formula	case	theory	remark	Hf 4f7/2 CLS relative to the substrate component [eV]
surface-hydroxylated m-HfO$_2$($\bar{1}$11) (2.3 OH_t and 2.3 OH_br per nm²)	surface Hf atom (bonded to 6 O, and to I of the adsorbate; 1.8 Å below the adsorbate-free surface's top heavy atom; one of 2 alike) beside reacted SiI4 (split into I3Si (on Hf and O) and I (on Hf)), surface coverage 0.76 nm⁻²	HSE06 ΔSCF on r2SCAN+rVV10 geometries	its lab check passed, but had no case like this; other products may be lower; less sure for a transition metal in a compound	-0.01